- ordered In0.5Al0.5P0.5Sb0.5 (No. 156): DFT-PBEsol (remark: without LO-TO splitting) highest optical phonon frequency at Γ 334 cm⁻¹
- CoNiB2 (No. 11): PET-OMat-S (machine-learned potential) (remark: without LO-TO splitting) highest optical phonon frequency at Γ 715 cm⁻¹